Calculated properties

1. tetragonal Sr4Sb2N (space group I4/mmm, no. 139), 121Sb Mössbauer spectrum: r²SCAN+rVV10 antimony isomer shift referenced to InSb 1.26 mm/s, quadrupole coupling eQV_zz at the Sb site 0.74 mm/s, main component Vzz of the EFG tensor at Sb -1.68 ×10²¹ V/m², EFG asymmetry (Sb) 0.00
2. monoclinic PtSiSb (space group P21/c, no. 14), 121Sb Mössbauer spectrum: r²SCAN antimony isomer shift referenced to InSb -0.14 mm/s, quadrupole coupling eQV_zz at the Sb site 4.94 mm/s, main component Vzz of the EFG tensor at Sb -11.3 ×10²¹ V/m², EFG asymmetry (Sb) 0.93
3. tetragonal Pt7Ge2Sb (space group I4/mmm, no. 139), 121Sb Mössbauer spectrum: r²SCAN antimony isomer shift referenced to InSb 0.00 mm/s, quadrupole coupling eQV_zz at the Sb site -2.31 mm/s, main component Vzz of the EFG tensor at Sb 5.27 ×10²¹ V/m², EFG asymmetry (Sb) 0.00
4. tetragonal Cm2Sb (space group I4/mmm, no. 139), 121Sb Mössbauer spectrum: r²SCAN+rVV10 antimony isomer shift referenced to InSb 1.74 mm/s, quadrupole coupling eQV_zz at the Sb site 0.21 mm/s, main component Vzz of the EFG tensor at Sb -0.49 ×10²¹ V/m², EFG asymmetry (Sb) 0.00
5. monoclinic BiAuSb2 (space group C2/m, no. 12), 121Sb Mössbauer spectrum: r²SCAN+rVV10 antimony isomer shift referenced to InSb -1.82 mm/s, quadrupole coupling eQV_zz at the Sb site 2.78 mm/s, main component Vzz of the EFG tensor at Sb -6.34 ×10²¹ V/m², EFG asymmetry (Sb) 0.16
6. monoclinic Mo2ErSbO9 (space group C2/c, no. 15), 121Sb Mössbauer spectrum: r²SCAN antimony isomer shift referenced to InSb -3.78 mm/s, quadrupole coupling eQV_zz at the Sb site 17.45 mm/s, main component Vzz of the EFG tensor at Sb -39.8 ×10²¹ V/m², EFG asymmetry (Sb) 0.06
7. Ba2HoSbO6 (space group Fm-3m), 121Sb Mössbauer spectrum: r²SCAN antimony isomer shift referenced to InSb 8.42 mm/s, quadrupole coupling eQV_zz at the Sb site 0.00 mm/s
8. monoclinic Pd6Ba2GeSb (space group C2/m, no. 12), 121Sb Mössbauer spectrum: r²SCAN antimony isomer shift referenced to InSb 2.31 mm/s, quadrupole coupling eQV_zz at the Sb site -3.63 mm/s, main component Vzz of the EFG tensor at Sb 8.29 ×10²¹ V/m², EFG asymmetry (Sb) 0.56